First-principles data

PBEsol gives MnCa2O3 [Immm] (on the lattice of Ca2CuO3) a density of states within about 0.2 eV of the Fermi level of 0.147 states/eV per atom, a spin polarisation near the Fermi level of -13.22 % and a largest spin moment on one atom of 2.676 μB.
r2SCAN+SOC predicts that Zn3CuTe4 [P-43m] has a density of states within about 0.2 eV of the Fermi level of 0.487 states/eV per atom.
r2SCAN+D3(BJ) predicts that 1T-ZrTe2 [P-3m1] (+2% uniaxial strain along [11-20]) has a density of states within about 0.2 eV of the Fermi level of 0.198 states/eV per atom, a mean Fermi velocity of 3.710 10⁵ m/s, an energy relative to the unstrained cell of 2.560 meV/atom and a uniaxial stress, positive in tension of 1.346 GPa.
r2SCAN predicts that Ru2MgGe2 [I4/mmm] has a density of states within about 0.2 eV of the Fermi level of 0.220 states/eV per atom, a Drude plasma energy (mean over directions) of 2.503 eV, a Drude plasma energy (in the basal plane) of 2.783 eV, a Drude plasma energy (along c) of 1.819 eV, a resistivity times mean free path, ρλ (mean over directions) of 39.02 10⁻¹⁶ Ω m² and a resistivity times mean free path, ρλ (in the basal plane) of 31.12 10⁻¹⁶ Ω m².
LDA gives RhMoV2 [P4/mmm] a density of states within about 0.2 eV of the Fermi level of 1.190 states/eV per atom and a mean Fermi velocity of 2.929 10⁵ m/s.
HSE06 gives IrTi2Si2 [Immm] a density of states within about 0.2 eV of the Fermi level of 0.571 states/eV per atom.
optB88-vdW predicts that MgCaSi [P6_3mc] has a density of states within about 0.2 eV of the Fermi level of 0.093 states/eV per atom.
PBEsol predicts that HfCrPt4 [Pmmm] (remark: not the ground state) has a density of states within about 0.2 eV of the Fermi level of 0.699 states/eV per atom, a spin polarisation near the Fermi level of 19.54 %, a shear modulus (Hill average) of 87.24 GPa, a Young's modulus (Hill average) of 231.5 GPa, a largest spin moment on one atom of 1.968 μB and a Poisson's ratio (Hill average) of 0.327.
Measurements on Fe (γ, Fm-3m) find an ordered moment of 0.7 μB (for Fe, neutron diffraction). PBEsol gives A15 Fe a density of states within about 0.2 eV of the Fermi level of 1.212 states/eV per atom and a largest spin moment on one atom of 2.131 μB.
HSE06 gives HfMnAu4 [C2/m] (+3% shear strain between [010] and [100]) a density of states within about 0.2 eV of the Fermi level of 0.274 states/eV per atom, a spin polarisation near the Fermi level of 14.18 %, a largest spin moment on one atom of 4.538 μB, an energy relative to the unstrained cell of 3.830 meV/atom and a shear stress of 2.246 GPa.
r2SCAN+D3(BJ)-ATM gives Si5C3 [R3m] (-2% uniaxial strain along [0001]) a density of states within about 0.2 eV of the Fermi level of 0.141 states/eV per atom, an energy relative to the unstrained cell of 6.650 meV/atom and a uniaxial stress, positive in tension of -7.982 GPa.
PBEsol predicts that Ga2GeS [R-3m] has a density of states within about 0.2 eV of the Fermi level of 0.388 states/eV per atom and a mean Fermi velocity of 9.464 10⁵ m/s.
TASK predicts that ZrHfCa2SbP3 [Pm] (-1% biaxial strain in the (001) plane) has a density of states within about 0.2 eV of the Fermi level of 0.102 states/eV per atom.
r2SCAN+D3(BJ)-ATM gives NbSi3C4 [Cm] a density of states within about 0.2 eV of the Fermi level of 0.350 states/eV per atom.
HSE06 predicts that TaW4 [R-3m] (-1% biaxial strain in the (11-20) plane) has a density of states within about 0.2 eV of the Fermi level of 0.305 states/eV per atom, an energy relative to the unstrained cell of 4.722 meV/atom and a mean in-plane stress, positive in tension of -4.931 GPa.
revTPSS gives Au2SrTe2 [I4/mmm] a density of states within about 0.2 eV of the Fermi level of 0.128 states/eV per atom.